At the r²SCAN+U level, TlMnPuCl6 in P-31c shows an average Bader charge of Tl of 0.81 e, an average Bader charge of Mn of 1.47 e, an average Bader charge of Pu of 2.07 e and an average Bader charge of Cl of -0.72 e.